Calculated properties

InGaZnO4 in a low-density amorphous state at 4.75 g/cm³, O atom (neighbours In at 2.09 Å (which has 4 O), In at 2.10 Å (5 O), In at 2.14 Å (5 O); 2.46 Å from the defect) at an O vacancy holding one H (charge +1; as H on metal; the missing O was bonded to 3 In; nearest metals In at 1.9 Å, In at 2.1 Å, In at 2.1 Å, Zn at 3.2 Å and Zn at 3.4 Å) / LAK on r²SCAN geometries (remark: such values missed their lab check; a learned potential made the glass) / quadrupole coupling C_Q of ¹⁷O: 4.22 MHz / field-gradient asymmetry η: 0.39
reaction Al(Me-amd)* → Al* + Me-amd* on Al/Sc-terminated Al3Sc(111), Me-amd: N,N'-dimethylacetamidinate / harmonic transition-state theory on r²SCAN+rVV10//rev-vdW-DF2 (remark: the same calculation in rev-vdW-DF2 missed its lab check on barriers) / log10 of the forward rate constant in s⁻¹ (200 °C): 5.1 / log10 of the forward rate constant in s⁻¹ (300 °C): 6.4 / log10 of the forward rate constant in s⁻¹ (400 °C): 7.4 / log10 of the backward rate constant in s⁻¹ (300 °C, per site at unit coverages): 6.3
gaseous BCl3(NH3), name: amminetrichloroboron / binary-encounter-Bethe (BEB) theory on Hartree-Fock orbitals with an ωB97M-V threshold (remark: not checked against measurements) / total electron-impact ionization cross section at 100 eV: 13.6 Å² / total electron-impact ionization cross section at 200 eV: 10.6 Å² / total electron-impact ionization cross section at 500 eV: 6.10 Å² / total electron-impact ionization cross section at 1000 eV: 3.67 Å²
C (space group Fd-3m), interstitial C, charge -1, spin 1/2, about C2v symmetry, nucleus: C with 4 C at 1.52 to 1.55 Å, 2.45 Å from the atom with the most spin, mean of 2 alike / DD-PBE0 on HSE06 geometries / isotropic ¹³C hyperfine coupling a: 16.4 MHz / axial ¹³C hyperfine coupling b (A∥ = a + 2b): 1.20 MHz / net spin on the atom (in its Voronoi cell): 0.004 electrons
N3≡Ga• dangling bond near the Si3N4/GaN polar-face interfaces, 0.6 Å inside GaN from interface 1, Si3N4/GaN on the (0001) Ga face / TASK (remark: one site in one model; the defect moves or rebonds away from this site; the same calculation in HSE06 failed its lab check on Si and SiC) / transition level above valence band of GaN (+1/-1): 1.99 eV
sphalerite-structure GaN:(Sr,Zr) with 8.33 at.% Sr and 8.33 at.% Zr relative to all cations, stress-free, Ga40Sr4Zr4N48 SQS supercell, one configuration / r²SCAN+rVV10 / volume per cation site: 24.48 Å³
Ru (space group No. 225), V solute atom at an Ru lattice site, coherent TB on (111), / DFT-r2SCAN (remark: this method missed its lab check; the reference site may not be converged) / change in the fault energy per 1% of sites (estimated for a dilute random solution): -8.8 mJ/m²
amorphous SiO2 with 4.1 OH per nm², HfCl4 adsorbed on a full inhibitor layer of (dimethylamino)trimethylsilane (bound by SiMe3(NMe2) + H* → SiC3H9* + C2H7N; 2.8 per nm²), less one molecule per cell,, 1.45 nm² cell / r²SCAN+rVV10 (remark: not checked against measurements; one patch of a glass that a learned potential made; the slab has a lower form) / molecular adsorption energy (negative if bound): -0.91 eV
amorphous Si2N2O, one Kr atom, at one cell's bottleneck, in a ring of 6 Si, 5 N and 1 O atoms, centred 1.72 Å from the nearest atom of the undisturbed glass, closest contact Kr to Si 2.35 Å / PBE0-D3(BJ) on r²SCAN+rVV10 geometries (remark: not checked against measurements; a learned potential made the glass; bonds of the glass change) / barrier to permeation (highest point of the easiest path through the glass, relative to the free gas): 6.20 eV / barrier to diffusion (highest point of the easiest path through the glass, relative to the lowest site): 5.85 eV
clean Mo(110) surface, Al atom (bonded to 3 Cl, and to 2 Mo of the surface) of intact adsorbed AlCl3, adsorbate coverage of 0.89 per nm² / r²SCAN on r²SCAN+rVV10 geometries (remark: at best metastable, as a reacted form is lower) / Bader charge of Al (ground state): 1.91 e / Bader charge of Al (with the core hole, counting its charge): 1.29 e / adsorbate's gain of Bader electrons with the core hole (which overstates the charge transfer): 1.34
LaAg2Si2 (space group I4/mmm), r2SCAN structure / HSE06 + Boltzmann transport with a constant mean free path (remark: the same calculation in r2SCAN missed its lab check) / apparent carrier density from the size of the mean Hall coefficient at 295 K: 1.62 ×10²² cm⁻³ / Hall mobility at 295 K per nm of mean free path: 1.85 cm²/(V s)
gas-phase CHCl2Br fragmenting into CCl2Br and atomic hydrogen / B2GP-PLYP-D3(BJ)//ωB97X-D3(BJ) (remark: not checked against measurements) / bond dissociation energy at 0 K: 3.86 eV
organosilicate glass (SiCOH) with CH2 as a quarter of its bridges (modelled as Si32C16O48H32), one Ar atom / r²SCAN on r²SCAN+rVV10 geometries (remark: not checked against measurements; the glass is a bond-switching model) / solution energy at the lowest site (from the free gas, negative if bound, median over 5 cells): -0.08 eV
a-Ta2O5 slab with 4.7 surface OH per nm², acetic acid adsorbed, 1.27 nm² surface unit cell / ωB97M-V//r²SCAN+rVV10 (remark: not checked against measurements; one patch of a glass that a learned potential made; the slab has a lower form) / molecular adsorption energy (negative if bound): -1.53 eV
gas-phase MoH2Cl fragmenting into MoH2 and atomic chlorine / r²SCAN-D4//ωB97X-D3(BJ) (remark: not checked against measurements) / bond dissociation energy at 0 K: 4.01 eV
H at an interstitial site in amorphous In-Ga oxide (In:Ga = 1:2 at. ratio), N = 180 atoms, sample 8, EF − E_CBM = 0, with respect to ½H2 / DD-PBE0 (remark: a learned potential made the glass; not checked against measurements) / formation energy at the most stable site (charge +1): -0.62 eV / formation energy at the most stable site (charge -1, counting only the hydride at -1): 0.32 eV